Task: estimate the DD-PBE0 on HSE06 geometries result for a pair made of substitutional Sb and a Ge vacancy in diamond-cubic Ge (at the measured lattice, charge -2, spin 1/2, about Cs symmetry, nucleus: Ge with 4 Ge at 2.46 to 2.52 Å, 4.46 Å from the atom with the most spin, mean of 2 alike) (remark: probably depends on the cell's size; the isotropic part lacks core polarization).
Answer: isotropic component of the germanium-73 hyperfine tensor -4.17 MHz and ⁷³Ge anisotropic hf coupling A_aniso (A∥ = A_iso + 2A_aniso) -0.78 MHz

Task: estimate the HSE06 hybrid DFT result for Se on the Si site in zinc-blende SiGe (an ordered alloy, charge +1, spin 1/2, about Td symmetry, nucleus: Ge with 3 Si at 2.38 to 2.39 Å and 1 Se at 2.60 Å, with the most spin, mean of 4 alike) (remark: the isotropic part lacks core polarization).
Answer: isotropic component of the germanium-73 hyperfine tensor -13.8 MHz and ⁷³Ge anisotropic hf coupling A_aniso (A∥ = A_iso + 2A_aniso) -6.32 MHz